low quartz (silica), $\mathrm{Ga_{Si}}$–$\mathrm{As_{Si}}$, ground-state structure at each charge state q by HSE (remark: not checked against measurements) => relaxation volume in charge state 0 3.8 Å³, rate of change of formation energy with (001) in-plane biaxial tensile strain at charge 0 -12 meV/%, minimum ∂E$_{form}$/∂ε over orientations, uniaxial tension along [100] with lateral relaxation, charge state 0 -20 meV/%, rate of change of the formation energy with uniaxial-stress tensile strain along [100], q = 0, highest value over orientations 15 meV/%
zinc-blende GaAs (F-43m), W on Ga's site, in its lowest form at each charge by r²SCAN => defect relaxation volume in charge state +1 at E$_F$ = E$_{VBM}$ 5.5 Å³, relaxation volume ΔV$_{rel}$ of the +1 charge state, Fermi energy at the conduction band edge 23.3 Å³, formation energy shift per percent of tensile biaxial (001) strain, q = +1, at E$_F$ = E$_V$ -29 meV/%, rate of change of formation energy with axial tensile strain, stress applied along [110] only, charge +1, electron chemical potential at the valence band maximum -14 meV/%
cubic boron arsenide (No. 216), $\mathrm{V_{B}}$–$\mathrm{Zr_{B}}$, in the lowest-lying minimum on its diffusion path by GGA-PBEsol (remark: a rival form or path lies close; not checked against measurements) => defect relaxation volume in charge state -2 at E$_F$ = E$_{VBM}$ 14.5 Å³, relaxation volume ΔV$_{rel}$ of the -2 charge state, Fermi energy at the conduction band edge 16.7 Å³
aluminum nitride, $\mathrm{Hf_{Al}}$–$\mathrm{Ga_{Al}}$, ground-state structure at each charge state q by HSE (remark: not checked against measurements) => defect relaxation volume in charge state +1 at E$_F$ = E$_{VBM}$ 9.9 Å³, relaxation volume ΔV$_{rel}$ of the +1 charge state, Fermi energy at the conduction band edge 16.9 Å³, formation energy shift per percent of tensile biaxial (001) strain, q = +1, at E$_F$ = E$_V$ -141 meV/%, rate of change of formation energy with axial tensile strain, stress applied along [100] only, charge +1, electron chemical potential at the valence band maximum -50 meV/%
beta-Si3N4 (P63/m), Al on Si's site next to Mg on Si's site, in its lowest form at each charge by DD-r2SCAN (remark: not checked against measurements) => defect relaxation volume in charge state -1 at E$_F$ = E$_{VBM}$ 10.8 Å³, relaxation volume ΔV$_{rel}$ of the -1 charge state, Fermi energy at the conduction band edge 8.6 Å³, formation energy shift per percent of tensile biaxial (001) strain, q = -1, at E$_F$ = E$_V$ -390 meV/%, rate of change of the formation energy with uniaxial-stress tensile strain along [100], q = -1, Fermi energy at the valence band edge, lowest value over orientations -169 meV/%, upper limit over orientations of the formation energy vs. tensile strain slope, uniaxial stress along [100], charge -1, Fermi energy at the valence band edge -72 meV/%
hafnium carbide (No. 225), $\mathrm{Cl_{i}}$ defect, alternative low-energy site, Cl kicks out a host C atom and occupies its site, coordinated by 6 Hf and 6 C, 0.04 Å from the nearest ideal C position, with host C displaced off-lattice by r²SCAN (remark: rough, from a coarse k-mesh) => defect relaxation volume 20.6 Å³
diamond (carbon), $\mathrm{N_{C}}$–$\mathrm{Ge_{C}}$, ground-state structure at each charge state q by HSE => relaxation volume in charge state 0 12.2 Å³, (dE_f/dε_∥)_min over orientations, (001) biaxial strain, tension positive, q = 0 -682 meV/%, biaxial strain coefficient of the defect formation energy ((001) plane, tensile positive), highest value over all orientations, charge state 0 -524 meV/%, minimum ∂E$_{form}$/∂ε over orientations, uniaxial tension along [110] with lateral relaxation, charge state 0 -426 meV/%, rate of change of the formation energy with uniaxial-stress tensile strain along [110], q = 0, highest value over orientations -244 meV/%
nickel monoaluminide (No. 221), $\mathrm{He_{i}}$ defect, most favorable position, He surrounded by 1 Ni and 1 Al atoms by r²SCAN (remark: rough, from a coarse k-mesh) => defect relaxation volume 10.3 Å³
gallium phosphide, $\mathrm{S_{i}}$ defect, in the lowest-lying minimum on its diffusion path by r²SCAN (remark: not checked against measurements) => relaxation volume in charge state 0 22.0 Å³
ditungsten carbide (No. 162), $\mathrm{O_{i}}$ defect, most favorable position, O surrounded by 4 W and 3 C atoms by r²SCAN (remark: rough, from a coarse k-mesh) => defect relaxation volume 7.8 Å³
zinc-blende AlAs (F-43m), Si on Al's site next to Te on As's site, in its lowest form at each charge by DD-r2SCAN (remark: the pair may not be bound; not checked against measurements) => defect relaxation volume in charge state +2 at E$_F$ = E$_{VBM}$ 8.4 Å³, relaxation volume ΔV$_{rel}$ of the +2 charge state, Fermi energy at the conduction band edge 2.6 Å³, formation energy shift per percent of tensile biaxial (001) strain, q = +2, at E$_F$ = E$_V$ -43 meV/%, rate of change of the formation energy with uniaxial-stress tensile strain along [110], q = +2, Fermi energy at the valence band edge, lowest value over orientations -24 meV/%, upper limit over orientations of the formation energy vs. tensile strain slope, uniaxial stress along [110], charge +2, Fermi energy at the valence band edge -18 meV/%
θ-Al2O3 (C2/m), Hf on Al's site next to a vacancy of Al, in its lowest form at each charge by HSE (remark: the spin is unsure; not checked against measurements) => relaxation volume in charge state 0 6.8 Å³
m-hafnium oxide, $\mathrm{Ni_{i}}$ defect, ground-state structure at each charge state q by r²SCAN (remark: not checked against measurements) => defect relaxation volume in charge state +1 at E$_F$ = E$_{VBM}$ 6.4 Å³, relaxation volume ΔV$_{rel}$ of the +1 charge state, Fermi energy at the conduction band edge 7.3 Å³
HZO (No. 7), $\mathrm{Y_{Hf}}$–$\mathrm{Sr_{Hf}}$, alloy with ordered site occupancies, energetically preferred defect structure taken separately for each charge by r²SCAN (remark: not checked against measurements) => defect relaxation volume in charge state -1 at E$_F$ = E$_{VBM}$ 20.9 Å³, relaxation volume ΔV$_{rel}$ of the -1 charge state, Fermi energy at the conduction band edge 18.8 Å³, formation energy shift per percent of tensile biaxial (001) strain, q = -1, at E$_F$ = E$_V$ -317 meV/%, rate of change of formation energy with axial tensile strain, stress applied along [100] only, charge -1, electron chemical potential at the valence band maximum -106 meV/%
β-Ga2O3 (C2/m), C on O's site next to Ge on Ga's site, in its lowest form at each charge by HSE (remark: not checked against measurements) => relaxation volume in charge state 0 3.6 Å³
cuprite (cuprous oxide), $\mathrm{Ca_{i}}$ defect, in the lowest-lying minimum on its diffusion path by GGA-PBEsol (remark: a rival form or path lies close; not checked against measurements) => defect relaxation volume in charge state +2 at E$_F$ = E$_{VBM}$ 7.0 Å³, relaxation volume ΔV$_{rel}$ of the +2 charge state, Fermi energy at the conduction band edge 12.8 Å³